crystal	case	method	remark	result
amorphous HfO2 with 6.7 OH groups/nm²	C atom (bonded to 3 H and Si; one of 2 alike) of intact adsorbed SiMe2Cl2, coverage 0.84 per nm²	PBEsol ΔSCF on r2SCAN+rVV10 geometries	its lab check passed, but had no case like this; one small patch, and a learned potential made the glass; at best metastable, as a reacted form is lower; a bond of the surface opens	C 1s BE (vs. E_vac of the adsorbate-free surface, one-point calibration to experiment) 288.96 eV
(0001)-oriented β-Si3N4 with surface concentrations of 6.0 × 10¹⁴ NH2/cm² and 6.0 × 10¹⁴ NH/cm²	C atom (in a molecule with no bond to the surface; bonded to 2 H and 2 C) of intact adsorbed (3-aminopropyl)triethoxysilane, coverage 0.67 per nm²	HSE06 ΔSCF on r2SCAN+rVV10 geometries	its lab check passed, but had no case like this	C 1s BE (vs. E_vac of the adsorbate-free surface, one-point calibration to experiment) 289.38 eV
pristine Rh(111)	C atom (in C8H13Pt; bonded to 3 H and C) of the adsorbed product of the step Pt(MeCp)Me3 → Pt(MeCp)Me2* + Me*, coverage 1.01 per nm²	PBEsol ΔSCF on r2SCAN+rVV10 geometries	its lab check passed, but had no case like this; the product may have lower forms	binding energy of the C 1s photoemission line (zero at the Fermi level, calibrated using one measured line) 284.36 eV
α-cristobalite SiO2(101) with 2.4 OSiMe3 and 2.4 OH per nm²	C atom (in CH2O; bonded to 2 H and O, and to C of the surface) of reacted HCHO (turned into C2H5O (with CH3 from the slab, on Si)), coverage 0.61 per nm²	HSE06 ΔSCF on r2SCAN+rVV10 geometries	its lab check passed, but had no case like this; one of several forms of this termination; other products may be lower	C 1s BE (vs. E_vac of the adsorbate-free surface, one-point calibration to experiment) 291.49 eV
hydroxylated anatase TiO2(001), with 4.7 terminal OH per nm²	C atom (in C7H18NSi, which has no bond to the surface; bonded to 2 H, N and C; one of 2 alike) of reacted trimethyl(pyrrolidino)silane (turned into C7H18NSi (with H from the slab, with no bond to the surface)), coverage 0.78 per nm²	PBEsol ΔSCF on r2SCAN+rVV10 geometries	its lab check passed, but had no case like this; the real surface's full reconstruction is left out; other products may be lower	C 1s BE (vs. E_vac of the adsorbate-free surface, one-point calibration to experiment) 291.93 eV
W(110) surface with a 1/2 ML (2×1) oxygen overlayer in threefold sites	C atom (in C2H6Al; bonded to 3 H and Al; one of 2 alike) of the adsorbed product of the step AlMe3 → AlMe2* + Me*, coverage 0.88 per nm²	RPBE ΔSCF on r2SCAN+rVV10 geometries	its lab check passed, but had no case like this; the product may have lower forms	binding energy of the C 1s photoemission line (zero at the Fermi level, calibrated using one measured line) 283.33 eV
bare Pt(111)	C atom (in C6H14NSi; bonded to 3 H and C; one of 4 alike) of reacted SiH3(NiPr2) (split into C6H14NSi (on Pt) and 3 × H (on Pt)), coverage 0.94 per nm²	r2SCAN ΔSCF on r2SCAN+rVV10 geometries	its lab check passed, but had no case like this; other products may be lower	binding energy of the C 1s photoemission line (zero at the Fermi level, calibrated using one measured line) 284.30 eV
pristine Ru(0001)	C atom (bonded to 3 H and Hf, and to 2 Ru of the surface) of intact adsorbed HfCp2Me2, coverage 0.99 per nm²	RPBE ΔSCF on r2SCAN+rVV10 geometries	its lab check passed, but had no case like this; partly dissociated, with a bond stretched by over 18%	binding energy of the C 1s photoemission line (zero at the Fermi level, calibrated using one measured line) 284.72 eV